Calculated properties

Within r2SCAN, a neutral missing nitrogen atom in ZnAl₂SiN₄ in #121 (μ_N at the N-rich limit) is found to have an energy of formation of 5.8 eV.